First-principles data

## interstitial F at the Σ5 (210)[001] symmetric tilt grain boundary in L12 Al3Sc, 0.89 solute atoms per nm²
PBEsol + Landauer transport results
remark: the same calculation in r2SCAN missed its lab check on pure metals' clean boundaries
specific resistance added to the clean boundary's: 0.26 fΩ m²
specific resistance: 1.74 fΩ m²
mean electron reflection probability: 50.2 %
Landauer conductance per area: 0.2881 ×10¹⁵ S/m²

## H-passivated GaN(0001), except at the reaction site, reaction GaH(g) + NH2* → NH(GaH2)* (insertion in a surface bond) at a surface Ga atom, three-quarters of the surface atoms H-terminated, an adjacent Ga among them, A = 1.05 nm² per cell
ωB97M-V//r2SCAN+rVV10 results
remark: not checked against measurements; the surface rearranged as it relaxed
activation barrier (from the adsorbed state): 2.95 eV
transition-state energy (relative to the separated reactants): 0.11 eV
reverse barrier: 2.01 eV

## the aqueous conversion of [Ga(C2H6O2)(H2O)4]³⁺ (octahedral, singlet, ligand bound by 2 alcohol OH, protonated at coordinated alcohol O ×2) to [Ga(C2H6O2)(H2O)5]³⁺ (octahedral, singlet, ligand bound by 1 alcohol OH, protonated at alcohol O and coordinated alcohol O), balanced by liquid water; ligand, in any protonation state: ethylene glycol
r2SCAN-D4/SMD//B3LYP-D4 with no outer waters results
remark: not checked against measurements
standard Gibbs energy change at 25 °C: -11.3 kJ/mol

## rock-salt TiC Σ3 (111̄)/(1̄1̄5)[11̄0] asymmetric tilt grain boundary
PBEsol results
remark: not checked against measurements
grain boundary energy: 2.214 J/m²

## Si(OEt)4 adsorbed on bare rutile SnO2(110), 0.78 intact molecules per nm²
r2SCAN+rVV10 results
remark: at best metastable, as a reacted form is lower in r2SCAN+rVV10
shortest bond from adsorbate O to surface Sn: 2.27 Å
largest change in C-O bond length on adsorption: 0.068 Å
largest change in Si-O bond length on adsorption: 0.061 Å

## gaseous TeBr3, name: tellurium tribromide
ωB97M-V//ωB97X-D3(BJ) results
remark: not checked against measurements
vertical ionization energy: 8.81 eV
adiabatic ionization energy: 7.56 eV
vertical electron affinity: 3.05 eV
adiabatic electron affinity: 3.84 eV
anion vertical detachment energy: 4.06 eV

## α-cristobalite SiO2(101) with 4.9 single silanols per nm², etch step (*CH2)SiF2(CH3) + HF(g) + NH3(g) → *CH3 + NH3(g) + SiF3(CH3)(g) (HF breaking the last Si-C back bond, with NH3 as the proton's relay), 1.63 nm² cell
HSE06-D3(BJ)//r2SCAN+rVV10 with a CCSD(T) cluster correction results
remark: r2SCAN+rVV10 missed its lab check on barriers; a higher saddle may lie on the way; a lower adsorbed state, with the proton already passed, may exist; the saddle covers only a later part of the step
activation barrier (from the adsorbed state): 1.58 eV

## cleavage of one H atom from adsorbed SiH₄ to form SiH₃* and H* on the Sc/Si termination of ScSi(010) (axes chosen so that c < a < b)
RPBE//rev-vdW-DF2 results
remark: not checked against measurements
reaction energy (each species adsorbed separately): -0.31 eV

## bixbyite diindium trioxide, fluorine–hydrogen defect pair (Fᵢ–Hᵢ), charge +1, spin 1/2, about C1 symmetry, nucleus: In with 6 O at 2.09 to 2.24 Å, 2.24 Å from the atom with the most spin
HSE06 results
remark: the defect's images may have set the spin's place; the isotropic part lacks core polarization
isotropic ¹¹⁵In hyperfine coupling a: -287 MHz
axial ¹¹⁵In hyperfine coupling b (A∥ = a + 2b): -5.86 MHz

## bare Pt(111) surface, reaction Hf(NMe2)4 → C8H23HfN4* + H* (by C-H scission; Hf(NMe2)4 = tetrakis(dimethylamido)hafnium) at a full inhibitor layer of butanethiol (bound by BuSH → C4H9S* + ½ H2; 5.4 per nm²), less one molecule per cell,, supercell area 1.67 nm², p_gas = 10 Pa
transition-state theory on rev-vdW-DF2//r2SCAN+rVV10 results
remark: not checked against measurements; a product has no bond to the surface, and might desorb; an unconfirmed saddle; assumes that the H is carried off; with estimated vibrations
log10 of the net rate per site in s⁻¹, ignoring competing reactions (150 °C): -20.6
log10 of the net rate per site in s⁻¹, ignoring competing reactions (250 °C): -17.9
log10 of the net rate per site in s⁻¹, ignoring competing reactions (350 °C): -15.9

## baddeleyite-type hafnium(IV) oxide, substitutional cobalt on the hafnium site (Co_Hf), charge -1, spin 2, about C1 symmetry, nucleus: Hf with 7 O at 2.04 to 2.26 Å, 3.81 Å from the atom with the most spin
r2SCAN on HSE06 geometries results
net spin on the atom (in its Voronoi cell): 0.009 electrons

## gas-phase oxidative addition Ir(hfac)(CO) + SiH4 → IrH(SiH3)(hfac)(CO), hfac: hexafluoroacetylacetonate
ωB97X-D3(BJ) results
Si-H distance (broken bond, in the product): 2.39 Å
Si-H Mayer bond order (broken bond, in the product): 0.12
Ir-Si distance (new bond in the product): 2.30 Å
Ir-Si Mayer bond order (new bond in the product): 1.08
Ir-H distance (new bond in the product): 1.57 Å
Ir-H Mayer bond order (new bond in the product): 0.85

## HfO₂, polar orthorhombic Pca21 structure, O sublattice 1.56% vacant with no charge compensation, no external stress, supercell composition Hf₃₂O₆₃
HSE06 results
remark: not checked against measurements
mean static permittivity (at fixed strain): 20.8
mean optical permittivity: 4.56
static permittivity along the long axis a (at fixed strain): 18.5
static permittivity along b (at fixed strain): 22.6
static permittivity along the polar axis c (at fixed strain): 21.4

## Si dangling bond (backed by two O and one Ge) with added H near the interface of SiO2 on Ge(001), at a depth of 1.1 Å in amorphous SiO₂ from interface 2
r2SCAN results
remark: one site in one model; shallow levels aren't counted; a lower structure may be missing
stable charge across the gap of Ge: 0.00 e

## lone gold atom on a free-standing one-layer 1H-WS₂ membrane with a small pore of two neighbouring missing S columns
rev-vdW-DF2 on r2SCAN+rVV10 geometries results
remark: the same calculation in r2SCAN+rVV10 missed its lab check; a lower state that displaces an atom of the sheet isn't counted
binding energy (at its deepest site, against the free atom, positive if bound): 3.02 eV
energy relative to an adatom on the pristine sheet (at its deepest site): -2.20 eV

## Pd₈In₂Se [P4/mmm], r2SCAN lattice parameters and atomic positions
PBEsol results
mean Fermi velocity: 4.75 ×10⁵ m/s

## the reaction Rh(acac)3(g) + 5 AlH(CH3)2(g) → RhAl(s) + 4 AlH2(CH3)(g) + 3 CH2CCHCCH(g) + 3 HCHO(g) + 3 CO(g) + 9 H2(g), acac: acetylacetonate
rev-vdW-DF2 results
remark: this method missed its lab check, putting depositions too far uphill
electronic reaction energy: 21.89 eV
reaction free energy with each gas at 1 bar (200 °C): 8.30 eV
reaction free energy with each gas at 1 bar (300 °C): 6.03 eV
reaction free energy with each gas at 1 bar (400 °C): 3.78 eV

## amorphous InGaZnO4 of low density (4.75 g/cm³), O atom (neighbours Ga at 1.85 Å (which has 4 O), Zn at 1.89 Å (3 O), In at 2.27 Å (4 O); 3.57 Å from the defect) at an O vacancy holding one H (charge 0; as H on metal; the missing O was bonded to 2 In and 1 Ga; nearest metals Ga at 1.7 Å, In at 2.7 Å, Zn at 3.3 Å, Ga at 3.3 Å and In at 3.4 Å)
HSE06 on r2SCAN geometries results
remark: a learned potential made the glass
net s spin on the atom (in its PAW sphere): 0.008 electrons
net p spin on the atom (in its PAW sphere): 0.055 electrons

## AlSb [F-43m], interstitial Ni, neutral, 1e20 defects/cm³
HSE06 (partly with r2SCAN force constants) + T-matrix and Boltzmann transport results
remark: the same calculation in r2SCAN missed its lab check
mean phonon-defect scattering rate (0.5 THz): 0.029 ns⁻¹
mean phonon-defect scattering rate (1 THz): 0.77 ns⁻¹
mean phonon-defect scattering rate (1.5 THz): 12 ns⁻¹
mean phonon-defect scattering rate (2 THz): 53 ns⁻¹
mean phonon-defect scattering rate (3 THz): 51 ns⁻¹

## [Al(C₃H₆NO₃)(H₂O)₄]2+ in water, octahedral, singlet, ligand bound by 1 amine N and 1 carboxyl O, protonated at alcohol O; ligand, in any protonation state: L-serinate
B3LYP-D4/C-PCM with no outer waters results
bond length from Al to the ligand's carboxyl O: 1.847 Å
bond length from Al to the ligand's amine N: 2.012 Å
shortest bond length from Al to water: 1.915 Å
longest bond length from Al to water: 1.939 Å

## the aqueous cleavage of the Si-O bond of Si(OH)3-OSn(OH)3 (a cluster model of a silicate of Sn) by H3PO4, 3 further explicit waters, etchant at 1 mol/L, associative path
LC-ωPBE-D3(BJ)/SMD//B3LYP-D4 results
remark: this method missed its lab check; includes the metal's uptake of water; the metal may hold too few waters; forms with a further bridge, which can be much lower, were left out
Gibbs energy of the fourth intermediate relative to the separated reactants (adduct, 25 °C): 10.4 kJ/mol
Gibbs energy of the product complex relative to the separated reactants (25 °C): -35.2 kJ/mol

## potassium–iridium neutral-atom pair in isolation, head-on approach along the lowest potential curve found, at the stated c.m. energy
scalar-relativistic MP2 results
remark: not checked against measurements; lacks spin-orbit coupling, which matters here
distance of closest approach (at 1 eV): 1.819 Å
distance of closest approach (at 30 eV): 1.318 Å
distance of closest approach (at 100 eV): 1.066 Å

## polar orthorhombic (Pca21) HfO2 with La on 12.5% of the cation sites and W on 6.25% of the cation sites, stress-free, one quasi-random Hf26La4W2O64 cell, uniform polarization reversal with the polar and spacer layers swapping roles
r2SCAN+rVV10 results
remark: another path to the same state is lower
volume per cation site (at the transition state): 36.30 Å³
calculated band gap (at the transition state): 3.0 eV

## RuAl(110) (clean surface), N atom (in C8H24N4Ta; bonded to 2 C and Ta; N-C 1.45 to 1.46 Å, N-Ta 2.01 Å) of reacted Ta(NMe2)5 (split into C8H24N4Ta (on Al and Ru), C2H5N (on Al and Ru) and H (on Ru)), θ = 1.00 nm⁻²
PBEsol ΔSCF on r2SCAN+rVV10 geometries results
remark: its lab check passed, but had no case like this; other products may be lower
core-level N 1s binding energy (from the Fermi level, calibrated to one measured line): 398.54 eV

## clean W(110) surface after uptake of 7.1 F atoms/nm², removal of one surface atom as W(g), surface unit cell of 0.85 nm²
RPBE//r2SCAN+rVV10 results
remark: not checked against measurements; an upper bound
removal energy (at the easiest site found, with any ligands taken from the surface): 7.78 eV

## solid Zr(C13H14)Br2 (C13H14 has SMILES CC(C)(c1ccc[cH-]1)c1ccc[cH-]1), molecular solid crystallizing in P21/m, primitive cell containing 2 formula units
r2SCAN+rVV10//rev-vdW-DF2 results
remark: the same calculation in rev-vdW-DF2 missed its lab check on differences between like compounds
static sublimation energy (no vibrations): 127.6 kJ/mol
sublimation enthalpy at 298 K: 123.6 kJ/mol

## Ga-doped rocksalt Al₀.₈₃Sc₀.₁₇N with 16.7% of the cation sites substituted, no applied stress, one SQS realization with cell contents Al₃₂Sc₈Ga₈N₄₈
LDA results
remark: the same calculation in r2SCAN+rVV10 missed its lab check
energy relative to the wurtzite phase: 210.0 meV per formula unit

## non-crystalline SiBCN with 8 atom % H (represented by Si₂₈B₂₄N₅₄C₈H₁₀), reaction B-C + H2O → B-OH + H-C of one molecule with one B-C bond, average of 3 typical bonds
r2SCAN+rVV10 results
remark: barely checked against measurements; the glass is a bond-switching model; this glass's gap and easiest reactions may be those of defects; probably about 0.2 eV too low, to judge by coupled cluster on molecules; many such bonds gave no path; at some sites a higher saddle may lie on the way
transition-state energy (relative to the free gas and the empty glass): 1.12 eV
activation barrier (from the molecule's lowest state beside the bond): 1.76 eV

## Ru(0001), with a quarter layer of O in hcp hollows (2×2), I atom (bonded to Ti, and to Ru of the surface) of intact adsorbed TiI4, coverage 0.99 per nm²
r2SCAN+rVV10 results
remark: partly dissociated, with a bond stretched by over 18%; at best metastable, as a reacted form is lower; a bond of the surface opens
bond length I-Ti: 2.77 Å
bond length I-Ru (to the surface): 2.70 Å
height above the adsorbate-free surface's top heavy atom: 1.5 Å

## ZnMe2 adsorbed on Si(100)-(2×1), with one OH and one H on each dimer, and every OH on the same side of the row, 0.85 intact molecules per nm²
ωB97M-V//r2SCAN+rVV10 results
remark: not checked against measurements
adsorption energy (negative if bound): -0.53 eV

## gas-phase unimolecular decomposition of the PbOF cation to PbF + O⁺
ωB97M-V//ωB97X-D3(BJ) results
remark: not checked against measurements; a ground state's spin is unsure
dissociation energy at 0 K: 6.69 eV

## hydrogen-free a-SiOC containing 9 at.% carbon (Si₄₂C₁₀O₆₄ cell), reaction Si-C + H2O → Si-OH + H-C of one molecule with one Si-C bond, lowest value found among bonds of this type
r2SCAN on r2SCAN+rVV10 geometries results
remark: the same calculation in r2SCAN+rVV10 missed its lab check on reaction energies; the glass is a bond-switching model
reaction energy (from the free gas and the empty glass, negative if favourable): -1.92 eV